First-principles data

N2 Th1 Y1 [P4/mmm] by r2SCAN meta-GGA → volume 16.1 Å³ per atom
Bi2 Se4 Sr1 [R-3m] by r2SCAN+rVV10 → volume 29.5 Å³ per atom
Ge17 N18 V1 Zr36 [P-6m2] by r2SCAN meta-GGA → volume 15.9 Å³ per atom
Hg1 Mg2 Te3 [Cmc2<sub>1</sub>] by r2SCAN meta-GGA → volume 34.4 Å³ per atom